Crystal & Space group & Method & Conduction-band effective mass [m0] & experiment \\
\hline
Sr3NbV2O9 & P2 & r2SCAN+U & 12.00 & - \\
lutetium oxysulphate & C2/c & r²SCAN & 1.00 & - \\
GdY3S6 & P2_1/m & r²SCAN & 0.80 & - \\
NiTeO4 & Imma & r2SCAN+U & 0.58 & - \\
CsCuHfS3 & Cmcm & r²SCAN & 0.76 & - \\
NaBi(CO3)2 & Pmc2_1 & r²SCAN & 1.20 & - \\
beta-arsenic(III) telluride & - & r2SCAN+rVV10 & 0.08 & As2Te3 (C2/m): electron mass = 0.36 m_e (300 K) \\
vanadium(IV) oxide & P-1 & r2SCAN+U & 5.40 & - \\
YCrF6 & C2/m & r2SCAN+U+rVV10 & 4.30 & - \\
Li4Br3F & Pmn2_1 & r²SCAN & 0.48 & - \\
Er6NiI10 & P-1 & r2SCAN+rVV10 & 0.73 & - \\
LiEu2RuO6 & P2_1/c & r²SCAN & 20.00 & - \\
Rb4GeO4 & P21/c & r²SCAN & 0.41 & - \\
MgHgS2 & I-42d & r²SCAN & 0.23 & - \\
K2TiF8 & C2/m & r²SCAN & 15.00 & - \\
CrVO3 & C2 & r2SCAN+U & 18.00 & - \\
Y4Bi2S9 & P-3c1 & r2SCAN+rVV10 & 1.70 & - \\
BaCaZrSnO6 & F-43m & r²SCAN & 0.41 & - \\
PbBi2MgO6 & R3 & r²SCAN & 3.10 & - \\
Sr2TeSe & P4/mmm & r2SCAN+rVV10 & 0.37 & - \\
Ba2BiAlO6 & Fm-3m & r²SCAN & 0.15 & - \\
Cs2LiMo3F12 & R-3m & r2SCAN+U & 1.20 & - \\
Rb3CaV2F9 & P-3m1 & r2SCAN+U & 0.50 & - \\
FrK2Sc(PO4)2 & P-3m1 & r²SCAN & 1.70 & - \\
Sr4Ga2O7 & P2_1/c & r²SCAN & 0.41 & - \\
LiAg3HfTe4 & P-43m & r2SCAN+rVV10 & 1.10 & - \\
Ba2CdP2 & Cmc2_1 & r2SCAN+rVV10 & 0.28 & - \\
K3Pr2AcSe6 & C2/m & r2SCAN+rVV10 & 0.55 & - \\
Cm2S3 & Pnma & r²SCAN & 0.47 & - \\
InV3O8 & P1 & r2SCAN+U & 5.30 & - \\
La2(CN2)3 & C2/m & r²SCAN & 0.95 & - \\
Sc2Zr2O7 & C2/m & r²SCAN & 1.10 & - \\